Calculated properties

r2SCAN + dilute-defect thermodynamics run on Zr4Al3 (P6/mmm), 0.2 at.% excess Al (remark: this method missed its lab check on diffusion in compounds; a lower path may exist; uses lower magnetic states in which it wasn't relaxed) finished: Arrhenius activation energy of Dc for the Zr antisite-vacancy pair at 300 °C, including defect formation and migration = 11.27 eV, Q_eff for c-axis diffusion via divacancies at 300 °C, E_f + Em = 6.76 eV
RPBE + dilute-defect thermodynamics run on zirconium trialuminide (I4/mmm, tetragonal), tetragonal D0_23, Zr excess of 0.2 at.% (remark: the same calculation in r2SCAN missed its lab check on diffusion in compounds; may not be converged with the cell's size) finished: Arrhenius activation energy of Dc for the Zr antisite-vacancy pair at 300 °C, including defect formation and migration = 3.07 eV